When Ti₆In₂N in P-3m1, trigonal is calculated with optB88-vdW, the density of states within about 0.2 eV of the Fermi energy is 1.230 states/eV per atom. When RhRu₇ in Fm-3m, cubic is calculated with MS0, the density of states within about 0.2 eV of the Fermi energy is 0.899 states/eV per atom. When Cd4Pd2GaAl in P-6m2 (+2.4% biaxial strain in the (0001) plane) is calculated with r2SCAN-L, the density of states within about 0.2 eV of the Fermi energy is 0.261 states/eV per atom and the direction-averaged in-plane stress σip (positive for tension) is 4.264 GPa. When Zr₂S in P6₃/mmc, hexagonal (at 7.5 GPa) is calculated with HSE06, the density of states within about 0.2 eV of the Fermi energy is 0.294 states/eV per atom. We ran r2SCAN+rVV10 on Au₅Pd in P4/mmm, tetragonal and found that its density of states within about 0.2 eV of the Fermi energy is 0.307 states/eV per atom. When LaTiNi₂Ge₂ in P-3m1, trigonal (+1% biaxial strain in the (0001) plane) is calculated with PBEsol, the density of states within about 0.2 eV of the Fermi energy is 0.670 states/eV per atom, the E_strain is 2.565 meV atom⁻¹ and the direction-averaged in-plane stress σip (positive for tension) is 2.707 GPa. We ran AM05 on Hf₂ScN in P6₃/mmc, hexagonal (+3% biaxial strain in the (10-10) plane) and found that its density of states within about 0.2 eV of the Fermi energy is 1.116 states/eV per atom. When MgInSnSb in P4mm (-1.5% uniaxial strain along [001]) is calculated with r2SCAN (remark: doubtful), the density of states within about 0.2 eV of the Fermi energy is 0.375 states/eV per atom, the Fermi-surface average of vF is 10.04 10⁵ m/s and the E_strain is 0.430 meV atom⁻¹. We ran PBEsol on CaPd₂SiP in I4mm, tetragonal and found that its density of states within about 0.2 eV of the Fermi energy is 0.449 states/eV per atom. When Ca₃Au₂AgTl₃ in P-62m, hexagonal (+3% biaxial strain in the (0001) plane) is calculated with r2SCAN (remark: doubtful), the density of states within about 0.2 eV of the Fermi energy is 0.539 states/eV per atom and the E_strain is 12.91 meV atom⁻¹. When Y₂Cu₂In in P4/mbm, tetragonal (+1.6% uniaxial strain along [110]) is calculated with optB88-vdW, the density of states within about 0.2 eV of the Fermi energy is 0.797 states/eV per atom. When Sc₂MnCuSi₄ in Amm2, orthorhombic is calculated with OFR2, the density of states within about 0.2 eV of the Fermi energy is 0.484 states/eV per atom. When unstrained SrFeO3 (cubic perovskite, Pm-3m) is measured, the ordered moment is 2.7 μB (for Fe, spiral order, near-stoichiometric oxygen). We ran HSE06 on cubic perovskite SrFeO3 in Pm-3m (+1% biaxial strain in the (001) plane) and found that its density of states within about 0.2 eV of the Fermi energy is 0.068 states/eV per atom, its spin polarization near the Fermi level is 100 % and its maximum local spin moment is 3.697 μB. When Mn2Ru5Co in P3m1 (on the lattice of Mn2Fe5Co) is calculated with PBEsol, the density of states within about 0.2 eV of the Fermi energy is 0.798 states/eV per atom. We ran PBEsol on TaRu₅Si₄ in P4/mmm, tetragonal and found that its density of states within about 0.2 eV of the Fermi energy is 0.366 states/eV per atom. When La2HfSn2 in Immm is calculated with HSE06, the density of states within about 0.2 eV of the Fermi energy is 0.519 states/eV per atom, the shear modulus (VRH average) is 42.55 GPa, the polycrystalline Young's modulus (Hill) is 105.6 GPa, the νH is 0.241, the polycrystalline longitudinal sound velocity is 4.038 km/s and the transverse acoustic velocity vT in polycrystalline form is 2.358 km/s. When Ti₃Au in P4/mmm, tetragonal is calculated with PBEsol, the density of states within about 0.2 eV of the Fermi energy is 1.015 states/eV per atom and the Fermi-surface average of vF is 1.995 10⁵ m/s. We ran r2SCAN on Ga₅N₂PAs₂ in R3m, rhombohedral and found that its density of states within about 0.2 eV of the Fermi energy is 0.055 states/eV per atom. When Nb₅Ge in P-62m, hexagonal is calculated with HISS, the density of states within about 0.2 eV of the Fermi energy is 0.582 states/eV per atom. When NiAs-type zirconium monotelluride in P6₃/mmc, hexagonal is calculated with PBEsol, the density of states within about 0.2 eV of the Fermi energy is 0.328 states/eV per atom, the shear modulus (VRH average) is 66.04 GPa, the polycrystalline Young's modulus (Hill) is 163.8 GPa, the relative energy vs. the P-6m2 polymorph is 53.37 meV atom⁻¹, the νH is 0.240 and the polycrystalline longitudinal sound velocity is 4.965 km/s. We ran r2SCAN on CoPtRu₂Si₅ in P3m1, trigonal and found that its density of states within about 0.2 eV of the Fermi energy is 0.396 states/eV per atom. When FePt₄Zn in P4/mmm, tetragonal (-4.5% biaxial strain in the (001) plane) is calculated with r2SCAN, the density of states within about 0.2 eV of the Fermi energy is 0.469 states/eV per atom, the spin polarization near the Fermi level is -22.93 %, the maximum local spin moment is 3.276 μB, the μ_orb of the most magnetic element is 0.048 μB, the E_strain is 61.03 meV atom⁻¹ and the direction-averaged in-plane stress σip (positive for tension) is -16.93 GPa. When Pt₇Al in Fm-3m, cubic (+1% uniaxial strain along [111]) is calculated with r2SCAN+SOC (remark: doubtful: the average over energy may be far from the value at the Fermi level itself, and can even change the other way), the density of states within about 0.2 eV of the Fermi energy is 0.945 states/eV per atom. When Rh₄CuAl₅ in P4/mmm, tetragonal (+1.2% biaxial strain in the (001) plane) is calculated with HSEsol (remark: doubtful), the density of states within about 0.2 eV of the Fermi energy is 0.162 states/eV per atom.